DFT results

| formula | space group | system | theory | median v_g (heat carriers, lowest-κ direction) [km/s] | median relaxation time τ of the heat carriers in the most thermally resistive direction [ps] |
|---|---|---|---|---|---|
| RbBiO2 | C2/c | temp. 300 K | DFT (r2SCAN) | 0.96 | 19 |
| VSe5 | Cmcm | at 300 K | r²SCAN+rVV10 | 1.5 | 39 |